Calculated properties

Q: What does DFT (PBEsol) give for a (0001)-oriented surface of Ce$_2$O$_3$ (cerium(III) oxide) (P$\bar{3}$m1, No. 164) (5.9 Å film)?
A: The work function is 2.63 eV.
When Ce2O3 (phase not stated) is measured, the work function is 3.21 eV (1700 K, effective work function, thermionic emission).

Q: What does DFT (PBE) give for a thin (111)-oriented layer of Nb (niobium) (about 10 Å thick)?
A: The work function is 3.82 eV.

Task: estimate the DFT-LDA result for a 2D sheet of NbSe$_2$ (niobium diselenide) (under +0.5% of biaxial strain in its plane).
Answer: work function 5.83 eV

Q: What does DFT (PBEsol) give for a (110)-oriented surface of TiN (titanium nitride) (9.0 Å film)?
A: The work function is 3.15 eV.
Experiment gives TiN (Fm-3m) a work function of 4.5 eV.

Task: estimate the DFT (PBE) result for a (11$\bar{2}$0)-oriented surface of Ti$_2$CN (R$\bar{3}$m, No. 166) (9.0 Å film).
Answer: work function 3.63 eV

Task: estimate the DFT (PBEsol) result for a (001)-oriented surface of rock-salt lutetium bismuthide (Fm$\bar{3}$m, No. 225) (12.3 Å film).
Answer: work function 4.11 eV

Q: What does DFT (PBEsol) give for a thin (100)-oriented layer of Co$_2$Ru (about 9 Å thick ({10-12} on the underlying hexagonal axes), with Ir for the outermost Co)?
A: The work function is 5.19 eV.

Q: What does DFT (PBEsol) give for a (11$\bar{2}$0)-oriented surface of ZrHf$_5$ (P$\bar{6}$m2, No. 187) (6.3 Å film)?
A: The work function is 3.22 eV.

Q: What does DFT (PBEsol) give for a (110)-oriented surface of YAg (Pm$\bar{3}$m, No. 221) (7.6 Å film)?
A: The work function is 3.31 eV.

Task: estimate the DFT (PBEsol) result for a (110)-oriented surface of B2 ScAg (Pm$\bar{3}$m, No. 221) (12.0 Å film).
Answer: work function 3.66 eV

Q: What does DFT (PBE) give for a (10$\bar{1}$0)-oriented surface of GaTi$_2$ (P6$_3$/mmc, No. 194) (11.6 Å film)?
A: The work function is 3.85 eV.

Q: What does DFT (PBE) give for a (001)-oriented surface of rock-salt indium nitride (Fm$\bar{3}$m, No. 225) (9.3 Å film)?
A: The work function is 4.14 eV.

Q: What does DFT (PBEsol) give for the (100) surface of WGeSi (I4mm) (4.9 Å film)?
A: The work function is 4.85 eV.

Q: What does r2SCAN meta-GGA give for a (100)-oriented surface of NiBe$_3$ (I4/mmm, No. 139) (9.4 Å film)?
A: The work function is 4.69 eV.

Q: What does DFT (PBEsol) give for a (100)-oriented surface of In$_2$Hg (I4/mmm, No. 139) (8.6 Å film)?
A: The work function is 4.06 eV.

Task: estimate the r2SCAN meta-GGA result for a sheet of TiPI (P3m1) (4 layers) (remark: doubtful).
Answer: work function 3.70 eV